Relaxed structures from a DFT study of interstitial O near the interface of amorphous HfO2 on amorphous InGa3Zn2O8

They can include metastable forms and reference structures, such as a clean host or a free molecule. Learned potentials proposed many of the starting structures, and made any amorphous part.

A periodic cell (Ga30Hf40In10O160Zn20), relaxed in r2SCAN:
260
Lattice="11 0 0 0 11 0 0 0 25.96" pbc="T T T"
O 6.09 8.358 0.039
O 8.19 1.407 0.089
Ga 1.759 9.319 0.383
O 0.462 1.301 0.495
O 4.506 10.966 0.721
O 0.144 6.054 0.758
O 4.231 5.769 0.905
Zn 4.851 1.872 0.995
O 0.02 8.536 1.004
O 3.413 8.48 1.017
In 9.774 2.525 1.169
O 7.807 9.743 1.31
Zn 7.321 0.683 1.679
Zn 7.077 7.866 1.703
O 7.139 5.844 1.753
In 9.846 10.001 1.805
Zn 5.555 4.665 2.033
O 1.331 10.391 1.988
Ga 1.451 1.295 2.136
Ga 4.551 9.684 2.053
O 3.231 1.884 2.259
O 5.962 2.773 2.295
Ga 0.086 7.064 2.307
O 9.287 0.905 2.531
O 0.634 2.988 2.454
O 9.131 7.458 2.495
O 8.763 3.712 2.587
In 3.418 6.813 2.585
Ga 8.73 5.537 2.849
O 5.288 8.015 2.894
O 5.944 0.033 2.993
O 1.602 7.764 3.084
Zn 3.123 3.335 3.48
O 4.241 4.969 3.547
O 10.604 5.646 3.456
Zn 7.38 2.847 3.607
O 3.553 9.987 3.632
Zn 4.206 0.835 3.737
Ga 1.665 9.659 3.698
Ga 0.333 4.052 3.912
O 10.164 9.668 3.959
O 1.212 0.706 4.125
In 10.107 0.814 4.528
Ga 6.812 10.653 4.547
O 8.193 6.038 4.561
In 8.994 8.012 4.583
O 1.976 4.338 4.75
Ga 5.402 7.91 4.754
O 7.059 8.882 4.846
O 3.422 7.04 4.894
O 8.049 0.981 5.013
O 10.349 2.957 5.05
O 3.667 2.05 5.13
O 6.608 3.514 5.209
Ga 3.547 5.236 5.328
O 1.565 9.303 5.551
Ga 7.118 5.16 5.708
O 5.754 6.394 5.755
O 5.818 0.317 5.968
In 1.897 1.268 6.034
Zn 5.029 2.875 6.224
Ga 2.748 8.124 6.207
O 4.576 8.716 6.421
O 9.75 7.909 6.508
O 10.818 0.344 6.6
Zn 10.993 9.351 6.701
Ga 7.462 1.171 6.804
Ga 10.456 3.411 6.814
O 4.085 4.511 6.931
Ga 4.764 10.414 7.15
O 1.075 2.673 7.341
O 10.517 5.155 7.319
O 3.03 0.027 7.371
O 7.887 5.21 7.398
Zn 5.657 7.269 7.457
O 6.289 2.332 7.636
O 9.086 2.342 7.591
Ga 9.122 6.615 7.66
O 2.052 7.418 7.738
O 8.303 10.785 7.797
Ga 9.918 0.653 8.236
O 7.409 7.675 8.223
Zn 0.926 5.879 8.305
O 5.793 10.428 8.646
O 0.415 9.787 8.665
In 7.693 3.596 8.755
Ga 4.207 4.649 8.861
O 4.559 6.65 8.92
Ga 7.464 9.435 8.872
Ga 2.199 10.338 8.896
Zn 1.765 2.645 9.055
Zn 5.476 1.543 9.248
O 3.768 2.841 9.18
O 10.22 6.886 9.247
Ga 2.873 7.389 9.478
O 3.485 9.185 9.533
O 2.38 5.451 9.612
O 5.999 4.599 9.663
O 1.942 0.76 9.977
Ga 10.733 8.68 10.031
O 9.943 0.999 10.065
O 7.205 2.017 10.135
O 8.959 9.328 10.121
In 6.343 6.632 10.205
O 8.881 4.136 10.492
O 6.446 8.832 10.493
O 1.372 7.833 10.617
Ga 9.578 5.843 10.718
Ga 4.878 9.886 10.664
O 4.845 0.703 10.833
O 1.166 3.122 10.804
Ga 8.35 0.908 11.055
Zn 0.519 0.399 11.191
In 3.297 1.985 11.239
O 8.171 6.852 11.181
Ga 1.863 4.805 11.424
Zn 7.263 3.446 11.618
O 3.55 4.01 11.708
O 10.996 5.283 11.712
Ga 7.981 8.789 11.697
O 5.067 6.662 11.851
O 0.053 9.56 11.869
In 10.311 3.103 12.082
O 7.787 10.643 12.258
O 4.503 9.323 12.352
O 8.37 2.073 12.55
Ga 4.76 5.041 12.529
Ga 1.127 8.007 12.505
O 2.104 6.272 12.825
O 2.765 0.866 12.895
O 10.97 1.23 12.853
O 6.263 4.132 13.008
Zn 5.696 8.034 13.153
O 1.243 3.631 13.408
O 10.589 7.353 13.402
O 7.595 8.206 13.38
Zn 10.311 10.369 13.497
Zn 3.459 10.171 13.603
O 9.685 4.179 13.828
Hf 0.256 5.467 13.907
O 2.114 8.582 14.031
Hf 7.467 0.783 14.143
Hf 1.578 1.84 14.16
O 4.293 5.215 14.363
Zn 8.937 7.401 14.516
O 5.796 2.013 14.718
Hf 3.175 6.885 14.691
O 8.909 10.613 14.841
O 4.92 7.896 14.917
Hf 5.716 3.994 15.071
O 0.485 10.709 15.056
O 6.109 10.575 15.217
O 8.545 2.088 15.405
O 3.122 2.47 15.418
O 1.674 5.633 15.389
O 3.25 10.603 15.467
O 7.322 5.017 15.622
O 10.081 5.918 15.632
Hf 9.126 4.066 15.841
O 0.516 2.037 15.88
Hf 4.6 0.961 16.067
O 7.961 7.776 16.13
Hf 1.575 9.421 16.132
Hf 9.963 0.783 16.234
Hf 6.191 8.792 16.331
O 2.749 7.671 16.561
O 0.005 8.077 16.691
O 10.964 4.062 17.042
Hf 1.901 3.027 17.127
O 5.39 3.973 17.053
Hf 0.687 6.166 17.116
O 5.516 7.148 17.524
O 5.966 1.212 17.557
O 10.054 10.312 17.617
Hf 9.132 8.432 17.707
O 3.525 1.827 17.794
O 8.462 4.204 17.759
Hf 6.882 5.583 17.825
O 7.448 9.599 17.819
O 4.893 9.681 17.773
O 2.065 10.157 17.848
O 9.57 1.714 18.017
O 2.193 4.833 18.023
Hf 3.739 7.985 18.387
O 1.174 1.99 18.655
O 8.253 6.809 18.719
Hf 5.268 2.85 18.798
Hf 10.118 3.536 18.932
O 10.761 5.702 18.925
O 1.683 7.429 18.872
Hf 6.226 10.832 19.043
Hf 2.61 0.554 19.254
Hf 9.891 0.195 19.482
O 6.092 4.772 19.453
O 10.149 8.409 19.515
O 3.858 6.414 19.649
O 6.869 2.184 19.797
O 4.592 0.914 19.929
Hf 1.772 5.573 19.974
O 3.238 9.32 19.99
O 8.01 10.816 20.023
O 0.797 10.75 20.113
O 8.925 4.467 20.304
Hf 1.07 8.729 20.323
O 4.113 3.441 20.377
O 9.907 1.965 20.498
O 0.722 3.893 20.454
Hf 9.472 6.484 20.476
O 5.924 9.567 20.738
O 2.386 1.488 21.172
Hf 4.721 5.329 21.188
O 0.452 6.83 21.197
Hf 7.576 3.287 21.275
O 8.047 7.679 21.373
O 9.823 9.988 21.507
Hf 0.604 2.206 21.554
Hf 7.751 9.631 21.704
O 2.675 5.725 21.769
Hf 4.241 1.958 21.944
Hf 4.271 8.994 21.862
O 6.604 4.912 22.02
O 5.232 7.15 22.084
O 2.197 8.607 22.092
O 6.233 2.125 22.515
O 9.065 5.69 22.513
O 4.353 10.911 22.515
O 4.239 3.918 22.809
O 8.749 2.706 22.861
Hf 7.232 6.633 23.03
Hf 1.636 6.96 23.134
O 0.581 3.267 23.218
O 0.427 0.79 23.251
O 10.765 8.243 23.348
O 6.988 8.668 23.445
Hf 10.261 10.207 23.402
O 8.301 10.851 23.389
Hf 9.73 4.251 23.756
O 3.3 1.734 23.963
O 4.124 8.904 24.059
O 0.255 5.759 24.181
O 3.161 6.104 24.318
Hf 7.203 2.108 24.367
O 5.759 5.899 24.638
Hf 4.078 10.886 24.573
Hf 1.365 1.856 24.739
Hf 4.18 4.331 24.683
O 6.14 0.272 24.756
O 8.035 3.97 24.884
O 8.512 6.781 24.877
O 1.558 7.958 25.044
Hf 7.418 9.751 25.11
Hf 10.399 7.537 25.204
O 9.5 9.503 25.215
O 2.131 10.778 25.208
O 5.513 2.935 25.388
Hf 4.395 7.385 25.382
O 10.629 3.53 25.52
O 2.37 3.673 25.518
Ga 0.971 4.819 25.703
Zn 7.339 5.477 25.828

A periodic cell (Ga60Hf80In20O321Zn40, charge +2), relaxed in HSE06:
521
Lattice="11 11 0 -11 11 0 0 0 25.96" pbc="T T T"
O 6.231 8.424 0.005
Ga 0.882 4.884 0.131
Ga 0.853 15.664 0.284
O 0.636 1.341 0.373
Ga 1.794 9.357 0.52
Ga -9.212 9.313 0.573
O -6.674 10.995 0.643
O 4.462 5.79 0.744
O 0.679 7.92 0.673
O 4.32 11.077 0.702
O 4.57 16.737 0.732
O 1.237 12.51 0.791
O -0.767 5.861 0.918
O -7.547 8.47 0.877
O 3.452 8.512 0.896
Zn 4.802 12.961 0.936
In -1.799 13.616 0.891
O 0.412 19.108 0.909
Zn -6.251 12.918 0.951
O -0.705 16.753 1.011
In -1.225 2.42 1.1
O -3.358 9.911 1.299
O 7.73 9.919 1.303
O 1.906 16.619 1.625
O 1.803 5.471 1.663
O -3.78 5.877 1.697
Zn 7.059 7.943 1.743
Zn -3.817 11.778 1.74
Zn 7.346 11.79 1.744
O 0.401 13.204 1.732
O -3.842 16.845 1.679
Zn -3.906 7.957 1.771
In -1.306 9.897 1.836
In -1.194 20.75 1.806
O 0.863 10.252 1.901
O -9.917 10.386 1.939
O 0.83 14.501 1.922
Ga -6.495 9.793 2.084
Ga 4.513 9.834 2.112
Ga -9.579 12.289 2.118
O -4.774 13.649 2.084
Zn -5.323 15.612 2.078
Zn 5.761 15.608 2.127
Ga 0.456 6.734 2.204
O -7.836 13.04 2.17
O -1.889 7.845 2.343
O 3.355 13.171 2.331
Ga 0.588 17.781 2.276
O -2.025 18.722 2.311
O 0.573 2.988 2.413
In 3.431 6.778 2.434
Ga 2.125 11.776 2.434
O -1.831 11.932 2.409
O 6.148 13.579 2.369
In 3.528 17.793 2.42
O -2.139 3.691 2.515
Ga -2.097 5.566 2.523
O 9.356 11.824 2.477
O -2.149 14.765 2.535
Ga -2.098 16.634 2.521
Zn 2.608 3.85 2.679
O -5.743 8.117 2.837
Zn 2.611 14.925 2.814
O 5.145 8.136 2.905
O 5.807 11.019 3.05
O -5.221 11.078 3.022
O 1.801 18.898 3.114
O 1.648 7.766 3.156
O 3.076 10.314 3.17
O 4.209 4.925 3.366
O 4.316 15.971 3.407
O -0.425 5.742 3.52
O -7.624 10.195 3.48
Zn -3.485 13.891 3.611
Ga 1.308 9.507 3.712
Ga -9.452 9.678 3.712
Zn -6.944 12.042 3.709
Zn 4.787 12.72 3.66
O -0.367 17.048 3.69
Zn 7.712 13.828 3.757
Ga 0.172 4.043 3.899
O -0.683 20.604 3.935
O -0.697 9.704 4.005
O -9.804 11.76 4.078
O 1.192 11.823 4.082
O -2.831 6.065 4.269
O -2.799 17.005 4.287
In -0.884 11.951 4.38
In -1.959 7.968 4.473
Ga 6.808 10.584 4.514
Ga -4.213 10.688 4.493
In 10.12 11.751 4.487
In -1.873 18.892 4.453
O 1.894 4.243 4.572
O 2.044 15.476 4.628
Ga 5.482 7.839 4.72
Ga -5.551 7.919 4.704
O 7.144 8.821 4.672
O -3.893 8.912 4.681
Ga 0.257 15.735 4.799
O 3.477 6.891 4.898
O 8.055 11.961 4.944
O 3.544 18.023 4.855
O -0.794 2.961 5.033
O -2.929 12.002 4.95
O -0.61 14.05 4.95
O -4.375 14.566 5.122
O 6.619 14.57 5.123
Ga 3.45 5.042 5.154
Ga 3.67 16.202 5.2
O -7.291 12.985 5.289
O 3.845 12.97 5.276
O 1.633 9.318 5.549
Ga -3.773 5.211 5.555
Ga -3.724 16.174 5.588
O 1.615 20.352 5.57
O -5.119 6.442 5.699
O 5.951 6.425 5.756
In 2.051 12.183 5.941
O 5.956 11.193 6.016
O -5.085 11.287 5.987
In -9.081 12.277 6.01
Ga 2.754 8.025 6.127
Ga 2.798 19.119 6.111
Zn -5.905 13.907 6.206
O 4.576 8.698 6.311
Zn 5.078 13.969 6.317
O -1.258 7.906 6.415
O -6.389 8.738 6.354
O -1.268 18.921 6.446
O -0.205 0.33 6.537
O -0.248 11.359 6.494
Zn -0.03 9.39 6.59
O -0.046 15.979 6.667
Zn 0.026 20.334 6.681
Ga -0.558 3.404 6.803
O 4.079 4.545 6.83
Ga -3.481 12.129 6.778
Ga 7.501 12.119 6.785
Ga -0.47 14.161 6.785
O 4.141 15.612 6.883
Ga -6.228 10.428 7.099
Ga 4.772 10.368 7.111
O 1.036 2.626 7.328
O -3.053 5.204 7.276
O -0.46 5.151 7.279
O 1.152 13.478 7.303
O -2.868 16.184 7.257
Zn -5.354 7.231 7.42
Zn 5.56 7.228 7.418
O -7.95 11.036 7.367
O 3.057 10.977 7.374
O -1.901 2.329 7.596
Ga -1.879 6.64 7.604
O -4.621 13.34 7.595
O -1.868 13.31 7.624
O 6.364 13.319 7.603
O 2.021 18.478 7.642
O 2.035 7.462 7.71
Ga -2.091 17.828 7.659
O -2.68 10.763 7.805
O 8.331 10.778 7.834
Zn 0.853 16.926 8.067
O -3.603 7.667 8.206
O 7.325 7.724 8.191
Ga -1.023 11.544 8.231
Ga 9.961 11.653 8.211
Zn 0.904 5.924 8.281
O 0.375 9.888 8.637
O -5.221 10.42 8.609
O 5.771 10.41 8.629
In -3.305 3.634 8.712
In -3.273 14.624 8.714
O 0.426 20.909 8.654
Ga 4.215 4.687 8.755
Ga -3.566 9.427 8.848
Ga 4.192 15.715 8.823
O -6.478 6.696 8.912
O 4.516 6.681 8.917
Ga 7.429 9.465 8.876
Ga -8.765 10.411 8.891
Ga 2.2 10.369 8.902
Zn 1.792 2.717 9.028
Zn 1.802 13.643 9.026
O -0.823 17.601 8.998
O -7.21 13.902 9.149
O 3.799 13.891 9.125
O -0.815 6.926 9.191
Zn -5.45 12.508 9.192
Zn 5.52 12.52 9.192
Ga 2.781 18.404 9.385
Ga 2.821 7.413 9.455
O -4.967 15.692 9.471
O 2.306 16.494 9.498
O 2.346 5.483 9.594
O -7.591 9.185 9.589
O 3.45 9.199 9.589
O 6.01 15.663 9.57
Ga -0.293 8.746 10.007
O -8.995 11.84 9.97
O 2 11.792 9.999
O 8.987 9.239 10.098
O -2.069 9.352 10.115
O -1.06 11.99 10.056
O 9.943 11.975 10.056
O -3.809 13.091 10.144
O 7.207 13.064 10.108
Ga -0.202 19.927 10.11
In 6.293 6.645 10.218
In -4.674 6.662 10.191
O -2.179 4.188 10.491
O -4.591 8.847 10.471
O 6.437 8.842 10.482
O -2.128 15.132 10.482
O 1.314 7.881 10.577
Ga -1.422 16.84 10.601
O 1.241 18.829 10.556
Ga -1.462 5.901 10.666
Ga -6.161 9.87 10.681
Ga 4.863 9.902 10.684
O 1.097 14.186 10.723
O 1.076 3.178 10.755
O -6.138 11.689 10.774
O 4.871 11.721 10.787
Ga 8.335 11.938 11.01
Ga -2.66 11.956 11.019
O -2.832 17.851 11.075
Zn 0.575 0.62 11.194
O -2.851 6.905 11.161
Zn 0.537 11.514 11.189
In -7.599 13.028 11.179
In 3.394 13.072 11.168
Ga 1.806 15.87 11.328
Ga 1.824 4.836 11.409
Zn 7.195 14.444 11.639
O 3.511 15.124 11.582
O 3.525 4.041 11.684
O -0.041 5.375 11.667
Ga -3.065 8.846 11.67
Ga 7.973 8.766 11.67
Zn -3.675 14.492 11.663
O -0.029 16.373 11.675
O 0.088 9.648 11.831
O -5.805 6.637 11.915
O 5.082 6.672 11.889
O 0.191 20.716 11.852
In -0.739 3.176 12.021
In -0.653 14.142 12.082
O 7.765 10.646 12.174
O -3.308 10.718 12.207
O -6.541 9.341 12.376
O 4.528 9.405 12.403
Ga 4.731 5.05 12.543
Ga 1.127 8.08 12.479
O -2.556 13.091 12.533
O 8.372 13.074 12.512
Ga 4.738 16.037 12.535
Ga 1.151 19.073 12.486
O 2.082 6.361 12.781
O 2.097 17.392 12.779
O 0.033 1.36 12.896
O -8.148 12.019 12.909
O 2.931 12.082 12.907
O 0.125 12.325 12.918
O 5.989 14.805 13.022
O -4.785 15.105 13.021
Zn -5.314 8.068 13.201
Zn 5.69 8.08 13.194
O 1.264 3.813 13.318
O 7.603 8.183 13.341
O 1.287 14.809 13.309
O -0.421 7.468 13.398
O -3.418 8.293 13.354
O -0.411 18.48 13.383
Zn -0.629 10.453 13.453
Zn 10.395 10.463 13.461
Zn -7.56 10.251 13.623
Zn 3.415 10.29 13.587
O -1.372 4.247 13.729
Hf 0.178 5.567 13.833
O -1.288 15.232 13.804
Hf 0.237 16.578 13.847
O 2.135 8.641 14.024
Hf 1.664 2.076 14.085
Hf -3.554 11.824 14.109
Hf 7.434 11.798 14.07
Hf 1.775 13.105 14.123
O 2.103 19.653 14.058
O 4.251 16.294 14.324
O 4.239 5.22 14.361
Zn -2.08 7.564 14.507
Zn -2.025 18.545 14.536
Hf 3.146 6.922 14.671
O -2.11 10.682 14.75
O 8.905 10.672 14.714
Hf 3.166 17.951 14.684
O -5.217 13.049 14.764
O 5.739 12.815 14.876
O 4.941 7.843 14.964
O -6.113 7.988 14.965
O 0.363 10.547 15.106
O -10.595 10.626 15.121
Hf 5.316 14.775 15.136
Hf -5.343 15.018 15.107
O 6.214 10.422 15.236
O 1.599 5.716 15.303
O -4.907 10.629 15.273
O -2.41 13.14 15.347
O 8.523 13.111 15.294
O 1.636 16.731 15.332
O 3.112 10.774 15.439
O 3.204 13.887 15.424
O -7.769 10.66 15.505
O -7.874 13.57 15.495
O -3.955 4.881 15.551
O -1.026 5.931 15.57
O -0.922 16.959 15.611
Hf -2.11 4.13 15.68
O -3.732 16.039 15.66
O 0.562 2.031 15.771
O 0.716 12.944 15.831
Hf -1.891 15.125 15.796
O -3.095 7.872 16.122
Hf -0.982 11.805 16.11
Hf 9.951 11.824 16.096
Hf -6.398 11.983 16.107
Hf 1.566 9.416 16.155
O -2.942 18.867 16.186
Hf 1.566 20.418 16.155
Hf 4.791 11.547 16.273
Hf 6.219 8.69 16.394
Hf -4.871 8.855 16.423
O 2.719 7.664 16.566
O 2.7 18.653 16.606
O -0.032 8.048 16.719
O -0.005 19.092 16.794
O -0.081 4.054 16.965
Hf 0.586 6.118 17.01
O -0.018 15.022 16.975
O -5.615 14.949 17.109
O 5.31 14.941 17.135
Hf 0.673 17.177 17.073
Hf 1.823 2.948 17.161
Hf 1.957 13.991 17.163
O -5.558 7.175 17.542
O 4.797 9.741 17.502
O -0.956 10.34 17.515
O 9.974 10.378 17.547
O -2.599 4.296 17.643
O 5.52 7.144 17.619
O -5.089 12.177 17.627
Hf -1.908 8.451 17.704
O 6.11 12.145 17.698
O -2.523 15.215 17.738
Hf -4.248 5.577 17.77
O 3.587 12.738 17.792
Hf -1.875 19.467 17.836
O -1.477 1.843 17.858
O -6.101 9.692 17.932
O -3.558 9.655 17.901
O -8.861 10.066 17.895
O 2.122 10.053 17.918
O -7.546 12.824 17.884
O -1.366 12.763 17.914
Hf -4.132 16.526 17.877
O 2.122 4.813 17.962
O 7.381 9.549 18.035
O 2.174 15.833 18.007
Hf 3.686 8.049 18.398
Hf -7.347 8.05 18.441
O 1.004 1.723 18.584
O -2.801 6.819 18.645
O 1.211 12.866 18.661
O -2.762 17.766 18.736
Hf -0.985 3.659 18.818
Hf -5.768 13.783 18.831
Hf 5.32 13.771 18.822
O -0.262 5.758 18.87
Hf -0.87 14.569 18.887
O -0.238 16.685 18.899
O 1.693 7.52 19.003
O 1.645 18.476 19.019
Hf -4.656 10.884 19.201
Hf 10.141 11.476 19.234
Hf 6.569 10.972 19.335
Hf -0.988 11.312 19.296
Hf -8.372 11.447 19.326
Hf 2.717 11.48 19.283
O 6.071 15.73 19.431
O -0.897 8.43 19.515
O -4.842 15.637 19.525
O 3.837 6.364 19.617
O -0.874 19.333 19.618
O 3.83 17.421 19.675
O -4.127 13.036 19.8
Hf 1.766 5.61 19.877
O 6.983 13.078 19.859
Hf 1.789 16.592 19.93
O 3.474 9.389 20.01
O -6.432 11.913 20.002
O 4.705 11.902 19.971
O -7.784 9.375 20.113
O -2.725 10.766 20.109
O -2.176 4.527 20.187
O -10.234 10.712 20.173
O 0.788 10.764 20.167
O 8.473 10.787 20.174
O 0.702 3.902 20.283
O -2.085 15.424 20.295
Hf -1.58 6.485 20.392
O -6.869 14.432 20.427
O 4.186 14.387 20.412
O 0.753 14.867 20.359
O -1.178 2.118 20.461
Hf 0.916 8.74 20.458
O -1.066 12.989 20.454
Hf -1.525 17.409 20.468
Hf 0.949 19.714 20.558
O -4.933 9.711 20.935
O 6.235 9.734 20.97
O -8.717 12.602 21.129
Hf 4.695 5.311 21.189
O 0.381 6.8 21.244
O 2.456 12.475 21.156
Hf -3.493 14.296 21.225
Hf 4.753 16.282 21.155
O -2.985 7.657 21.289
Hf 7.694 14.254 21.311
O 0.403 17.695 21.298
Hf 0.656 13.194 21.448
O -2.883 18.617 21.39
Hf 0.506 2.346 21.547
O 2.631 5.609 21.717
Hf 4.421 9.047 21.842
Hf -3.003 9.59 21.781
Hf 8.188 9.574 21.844
O 2.672 16.538 21.753
Hf -6.685 8.987 21.871
O -0.834 9.481 21.857
O -4.355 4.869 21.971
O -5.718 7.139 22.006
O 5.278 7.171 22.02
Hf -6.877 12.972 21.978
Hf 4.291 12.98 21.983
O -4.416 15.904 22.038
O -0.654 20.391 22.003
O 2.289 8.463 22.056
O 2.261 19.341 22.176
O -1.882 5.664 22.402
O -6.884 10.919 22.505
O 4.336 10.947 22.539
O -4.868 13.127 22.458
O 6.29 13.127 22.527
O -1.882 16.605 22.574
Hf -3.775 6.633 22.912
O -2.429 13.777 22.908
O 4.286 14.937 22.881
O -6.831 14.953 22.882
O -2.253 2.813 22.986
Hf 1.637 6.809 23.024
Hf -3.763 17.653 22.985
O 0.468 3.51 23.14
O 0.549 14.34 23.102
Hf 1.609 17.661 23.099
O 0.427 11.871 23.238
O 0.404 0.934 23.253
O -3.811 8.661 23.488
O 7.159 8.707 23.474
O 8.726 10.703 23.517
O -2.423 10.752 23.451
Hf -0.468 10.149 23.644
Hf -1.242 15.171 23.801
Hf -0.256 21.094 23.799
Hf -1.357 4.44 23.898
O 0.333 8.276 23.922
O -6.744 8.895 24.009
O 4.181 8.932 24.033
O -7.867 12.686 24.033
O 3.258 12.712 23.978
O 0.355 19.088 24.039
Hf -4.004 13.143 24.313
O -5.203 5.946 24.442
O 3.104 6.362 24.36
Hf 7.159 13.207 24.418
O 3.11 17.311 24.41
O 0.318 5.831 24.473
O 5.786 5.936 24.5
Hf -7.127 10.827 24.537
Hf 4.032 10.87 24.566
O -4.998 11.276 24.576
O 0.261 16.634 24.576
Hf 1.24 2.2 24.653
Hf 4.116 4.498 24.74
O -2.471 6.509 24.667
O 6.124 11.301 24.723
Hf 1.38 13.04 24.658
Hf 4.142 15.463 24.747
O -2.603 17.693 24.805
O -9.137 10.226 24.953
O -2.977 3.943 25.064
Hf -3.562 9.939 25.126
Hf 7.535 9.9 25.134
O 1.95 10.59 25.117
O -2.835 14.803 25.192
Hf -6.367 7.428 25.339
O -5.579 14.018 25.349
Hf -0.799 7.394 25.359
Hf 4.606 7.457 25.363
O 5.467 14.028 25.425
O 2.325 14.778 25.387
Hf -0.815 18.251 25.432
O -0.323 3.527 25.54
O 2.33 3.833 25.452
O -1.431 9.416 25.483
O -0.295 14.151 25.479
O -1.375 20.371 25.505
Zn -3.798 5.512 25.788
O -2.956 12.156 25.82
Zn -3.759 16.421 25.779
O -4.708 8.345 25.937
O 8.215 12.33 25.952
